DFT results

PBE0-D3(BJ)/SMD//B3LYP-D4 with no outer waters and a literature proton hydration energy gives the protolytic equilibrium [HfCl$_2$(OH)$_2$(H$_2$O)$_2$] ⇌ [HfCl$_2$(OH)$_3$(H$_2$O)]⁻ + H⁺ in aqueous medium (remark: the same calculation in ωB97M-V/SMD missed its lab check; the method's mean absolute error on like measurements is 4.1 log units) a pKa at 25 °C of 5.1. r²SCAN-D4/SMD//B3LYP-D4 with 12 explicit outer waters gives the aqueous protolytic equilibrium [Zn(C$_6$H$_5$N$_3$)(H$_2$O)$_5$]²⁺ ⇄ [Zn(C$_6$H$_4$N$_3$)(H$_2$O)$_5$]⁺ + H⁺ (ligand, in any protonation state: benzotriazole) (remark: the same calculation in ωB97M-V/SMD missed its lab check; the method's mean absolute error on like measurements is 2.6 log units) a pKa at 25 °C of 1.8. ωB97M-V/SMD//B3LYP-D4 with no outer waters and a literature proton hydration energy predicts that the aqueous equilibrium [GeCl2(OH)2(H2O)] ⇌ [GeCl2(OH)3]⁻ + H⁺ (remark: this method missed its lab check; the method's mean absolute error on like measurements is 4.1 log units) has a pKa at 25 °C of -4.1 and a standard Gibbs energy of reaction at 25 °C of -23.5 kJ/mol. LC-ωPBE-D3(BJ)/SMD//B3LYP-D4 with no outer waters and a literature proton hydration energy predicts that the protolytic equilibrium [MoO$_2$(C$_6$H$_7$O$_7$)(OH)] ⇌ [MoO$_2$(C$_6$H$_6$O$_7$)(OH)]⁻ + H⁺ in aqueous medium (ligand, in any protonation state: citrate) (remark: the same calculation in ωB97M-V/SMD missed its lab check; the method's mean absolute error on like measurements is 4.1 log units) has a pKa at 25 °C of -2.4. PBE0-D3(BJ)/SMD//B3LYP-D4 with no outer waters and a literature proton hydration energy gives the aqueous equilibrium [VO2(C3H4O4)(H2O)3]⁺ ⇌ [VO(C3H2O4)(OH)(H2O)2] + H2O + H⁺ (ligand, in any protonation state: malonate) (remark: the same calculation in ωB97M-V/SMD missed its lab check; the method's mean absolute error on like measurements is 4.1 log units) a pKa at 25 °C of -5.4. ωB97M-V/SMD//B3LYP-D4 with 12 explicit outer waters plus a DLPNO-CCSD(T) correction found without them predicts that the aqueous protolytic equilibrium [Sn(C$_2$H$_3$N$_3$)(H$_2$O)$_3$]²⁺ ⇄ [Sn(C$_2$H$_3$N$_3$)(OH)(H$_2$O)$_2$]⁺ + H⁺ (ligand, in any protonation state: 1,2,4-triazole) (remark: the same calculation in ωB97M-V/SMD missed its lab check; the method's mean absolute error on like measurements is 1.9 log units) has a pKa at 25 °C of 2.5. ωB97M-V/C-PCM//B3LYP-D4 with no outer waters and a literature proton hydration energy gives the loss of H⁺ from the neutral complex [Cu(OH)3(H2O)] to give [Cu(OH)4]⁻ in water (remark: the same calculation in ωB97M-V/SMD missed its lab check) a pKa at 25 °C of 2.4. ωB97M-V/SMD//B3LYP-D4 with 12 explicit outer waters predicts that the aqueous equilibrium [Co(C2H5O7P2)(H2O)4]⁻ ⇌ [Co(C2H4O7P2)(H2O)4]²⁻ + H⁺ (ligand, in any protonation state: 1-hydroxyethane-1,1-diphosphonate) (remark: this method missed its lab check; the method's mean absolute error on like measurements is 1.6 log units) has a pKa at 25 °C of 6.2 and a standard Gibbs energy of reaction at 25 °C of 35.4 kJ/mol. PBE0-D3(BJ)/SMD//B3LYP-D4 with no outer waters and a literature proton hydration energy gives the aqueous equilibrium [CdF3(H2O)2]⁻ ⇌ [CdF3(OH)]²⁻ + H2O + H⁺ (remark: the same calculation in ωB97M-V/SMD missed its lab check; the method's mean absolute error on like measurements is 4.1 log units) a pKa at 25 °C of 14.5. PBE0-D3(BJ)/SMD//B3LYP-D4 with 12 explicit outer waters gives the aqueous protolytic equilibrium [Mn(H$_2$O)$_6$]²⁺ ⇄ [Mn(OH)(H$_2$O)$_5$]⁺ + H⁺ (remark: the same calculation in ωB97M-V/SMD missed its lab check; the method's mean absolute error on like measurements is 2.2 log units) a pKa at 25 °C of 6.3. ωB97M-V/SMD//B3LYP-D4 with 12 explicit outer waters plus a DLPNO-CCSD(T) correction found without them predicts that the protolytic equilibrium [Zr(OH)$_4$(H$_2$O)$_2$] ⇌ [Zr(OH)$_5$(H$_2$O)]⁻ + H⁺ in aqueous medium (remark: the same calculation in ωB97M-V/SMD missed its lab check; the method's mean absolute error on like measurements is 1.9 log units) has a pKa at 25 °C of 7.8. LC-ωPBE-D3(BJ)/SMD//B3LYP-D4 with no outer waters and a literature proton hydration energy predicts that the protolytic equilibrium [Ni(C$_6$H$_4$O$_2$)(H$_2$O)$_4$] ⇌ [Ni(C$_6$H$_4$O$_2$)(OH)(H$_2$O)$_3$]⁻ + H⁺ in aqueous medium (ligand, in any protonation state: catecholate) (remark: the same calculation in ωB97M-V/SMD missed its lab check; the method's mean absolute error on like measurements is 4.1 log units; a structure keeps a stray imaginary mode) has a pKa at 25 °C of 16.5. ωB97M-V/SMD//B3LYP-D4 with no outer waters and a literature proton hydration energy gives the aqueous equilibrium [Ce(NO3)(H2O)8]²⁺ ⇌ [Ce(NO3)(OH)(H2O)6]⁺ + H2O + H⁺ (ligand, in any protonation state: nitrate) (remark: this method missed its lab check; the method's mean absolute error on like measurements is 4.1 log units) a pKa at 25 °C of 4.0 and a standard Gibbs energy of reaction at 25 °C of 22.7 kJ/mol. r²SCAN-D4/SMD//B3LYP-D4 with 12 explicit outer waters gives the aqueous equilibrium [Zn(C6H6O7)(H2O)3] ⇌ [Zn(C6H5O7)(H2O)3]⁻ + H⁺ (ligand, in any protonation state: citrate) (remark: the same calculation in ωB97M-V/SMD missed its lab check; the method's mean absolute error on like measurements is 2.6 log units) a pKa at 25 °C of 1.3. PBE0-D3(BJ)/SMD//B3LYP-D4 with no outer waters and a literature proton hydration energy predicts that the deprotonation of aqueous C$_3$H$_5$O$_3$⁻ to give C$_3$H$_4$O$_3$²⁻ and H⁺ (ligand, in any protonation state: L-lactate) (remark: the same calculation in ωB97M-V/SMD missed its lab check; the method's mean absolute error on like measurements is 3.8 log units) has a pKa at 25 °C of 29.0. r²SCAN-D4/SMD//B3LYP-D4 with no outer waters and a literature proton hydration energy predicts that the dissociation step [VOCl(OH)(H$_2$O)$_3$]⁺ = [VO$_2$Cl(H$_2$O)$_3$] + H⁺ (aqueous) (remark: the same calculation in ωB97M-V/SMD missed its lab check; the method's mean absolute error on like measurements is 4.0 log units) has a pKa at 25 °C of -5.5. ωB97M-V/SMD//B3LYP-D4 with no outer waters and a literature proton hydration energy predicts that the aqueous equilibrium C3H11N2⁺ ⇌ C3H10N2 + H⁺ (ligand, in any protonation state: 1,3-diaminopropane) (remark: this method missed its lab check; the method's mean absolute error on like measurements is 3.0 log units) has a pKa at 25 °C of 9.0 and a standard Gibbs energy of reaction at 25 °C of 51.1 kJ/mol. ωB97M-V/C-PCM//B3LYP-D4 with no outer waters and a literature proton hydration energy gives the ionization of aqueous C$_8$H$_6$O$_4$ to C$_8$H$_5$O$_4$⁻ and H⁺ (ligand, in any protonation state: phthalate) (remark: the same calculation in ωB97M-V/SMD missed its lab check) a pKa at 25 °C of 6.1. PBE0-D3(BJ)/SMD//B3LYP-D4 with 12 explicit outer waters predicts that the deprotonation of aqueous C$_{10}$H$_{15}$N$_2$O$_8$⁻ to give C$_{10}$H$_{14}$N$_2$O$_8$²⁻ and H⁺ (ligand, in any protonation state: ethylenediaminetetraacetate) (remark: the method's mean absolute error on like measurements is 1.6 log units) has a pKa at 25 °C of 3.2. PBE0-D3(BJ)/SMD//B3LYP-D4 with 12 explicit outer waters predicts that the aqueous equilibrium [In(NH3)2(H2O)4]³⁺ ⇌ [In(NH3)2(OH)(H2O)3]²⁺ + H⁺ (remark: the same calculation in ωB97M-V/SMD missed its lab check; the method's mean absolute error on like measurements is 2.2 log units) has a pKa at 25 °C of 0.5. r²SCAN-D4/SMD//B3LYP-D4 with 12 explicit outer waters gives the aqueous equilibrium [Ga(H2PO4)(H2O)5]²⁺ ⇌ [Ga(H2PO4)(OH)(H2O)4]⁺ + H⁺ (ligand, in any protonation state: phosphate) (remark: the same calculation in ωB97M-V/SMD missed its lab check; the method's mean absolute error on like measurements is 2.6 log units) a pKa at 25 °C of 4.7. ωB97M-V/C-PCM//B3LYP-D4 with no outer waters and a literature proton hydration energy predicts that the aqueous deprotonation step [NbOF$_4$(H$_2$O)]⁻ → [NbOF$_4$(OH)]²⁻ + H⁺ (remark: the same calculation in ωB97M-V/SMD missed its lab check) has a pKa at 25 °C of 9.9. ωB97M-V/C-PCM//B3LYP-D4 with no outer waters and a literature proton hydration energy gives the protolytic equilibrium [TiF$_2$(OH)$_2$(H$_2$O)$_2$] ⇌ [TiF$_2$(OH)$_3$(H$_2$O)]⁻ + H⁺ in aqueous medium (remark: the same calculation in ωB97M-V/SMD missed its lab check) a pKa at 25 °C of 7.1. r²SCAN-D4/SMD//B3LYP-D4 with 12 explicit outer waters predicts that the aqueous equilibrium [Ru(C3H4N2)(H2O)5]²⁺ ⇌ [Ru(C3H4N2)(OH)(H2O)4]⁺ + H⁺ (ligand, in any protonation state: imidazole) (remark: the same calculation in ωB97M-V/SMD missed its lab check; the method's mean absolute error on like measurements is 2.6 log units) has a pKa at 25 °C of 3.9. ωB97M-V/SMD//B3LYP-D4 with no outer waters and a literature proton hydration energy gives H$_2$O uptake by the [WO$_2$(C$_4$H$_4$O$_6$)(OH)]⁻ anion in aqueous solution yielding the [WO$_2$(C$_4$H$_3$O$_6$)(OH)(H$_2$O)]²⁻ dianion and H⁺ (ligand, in any protonation state: L-tartrate) (remark: this method missed its lab check; the method's mean absolute error on like measurements is 4.1 log units) a pKa at 25 °C of 1.9 and a standard Gibbs energy of reaction at 25 °C of 10.7 kJ/mol. PBE0-D3(BJ)/SMD//B3LYP-D4 with 12 explicit outer waters gives the loss of H⁺ from [IrCl(H2O)5]²⁺ to form [IrCl(OH)(H2O)4]⁺ in aqueous solution (remark: the same calculation in ωB97M-V/SMD missed its lab check; the method's mean absolute error on like measurements is 2.2 log units) a pKa at 25 °C of 2.4. ωB97M-V/SMD//B3LYP-D4 with no outer waters and a literature proton hydration energy gives H$_2$O uptake by the [OsO$_4$(OH)]⁻ anion in aqueous solution yielding the [OsO$_4$(OH)$_2$]²⁻ dianion and H⁺ (remark: this method missed its lab check; the method's mean absolute error on like measurements is 4.1 log units) a pKa at 25 °C of 21.9 and a standard Gibbs energy of reaction at 25 °C of 125.2 kJ/mol. r²SCAN-D4/SMD//B3LYP-D4 with no outer waters and a literature proton hydration energy gives the aqueous equilibrium [Cu(C2H8N2)(H2O)3]²⁺ ⇌ [Cu(C2H8N2)(OH)(H2O)2]⁺ + H⁺ (ligand, in any protonation state: ethylenediamine) (remark: the same calculation in ωB97M-V/SMD missed its lab check; the method's mean absolute error on like measurements is 4.0 log units) a pKa at 25 °C of 6.6. PBE0-D3(BJ)/SMD//B3LYP-D4 with 12 explicit outer waters gives the aqueous equilibrium [Zr(O2)(OH)2(H2O)2] ⇌ [Zr(O2)(OH)3(H2O)]⁻ + H⁺ (ligand, in any protonation state: peroxide) (remark: the same calculation in ωB97M-V/SMD missed its lab check; the method's mean absolute error on like measurements is 2.2 log units) a pKa at 25 °C of 3.1. LC-ωPBE-D3(BJ)/SMD//B3LYP-D4 with no outer waters and a literature proton hydration energy predicts that the aqueous protolytic equilibrium [La(HO$_2$)(H$_2$O)$_7$]²⁺ ⇄ [La(HO$_2$)(OH)(H$_2$O)$_6$]⁺ + H⁺ (ligand, in any protonation state: peroxide) (remark: the same calculation in ωB97M-V/SMD missed its lab check; the method's mean absolute error on like measurements is 4.1 log units) has a pKa at 25 °C of 15.1. LC-ωPBE-D3(BJ)/SMD//B3LYP-D4 with no outer waters and a literature proton hydration energy gives the ionization of aqueous C$_6$H$_{15}$NO$_3$ to C$_6$H$_{14}$NO$_3$⁻ and H⁺ (ligand, in any protonation state: triethanolamine) (remark: the same calculation in ωB97M-V/SMD missed its lab check; the method's mean absolute error on like measurements is 3.8 log units) a pKa at 25 °C of 21.4. r²SCAN-D4/SMD//B3LYP-D4 with no outer waters and a literature proton hydration energy gives the protolytic equilibrium [Co(SO$_4$)(H$_2$O)$_5$] ⇌ [Co(SO$_4$)(OH)(H$_2$O)$_4$]⁻ + H⁺ in aqueous medium (ligand, in any protonation state: sulfate) (remark: the same calculation in ωB97M-V/SMD missed its lab check; the method's mean absolute error on like measurements is 4.0 log units) a pKa at 25 °C of 11.4.